revPBE run on filled skutterudite Os4EuSb12 finished: spin magnetic moment of Eu = 6.82 μB, spin magnetic moment of Os = 0.08 μB
r2SCAN+U run on MnEuO3 in Pnma, no. 62 finished: spin magnetic moment of Eu = 6.23 μB, spin magnetic moment of Mn = 3.27 μB
r²SCAN run on EuPO4 in P21/c finished: spin magnetic moment of Eu = 6.02 μB
HSEsol run on double perovskite EuBa2SbO6 finished: spin magnetic moment of Eu = 5.85 μB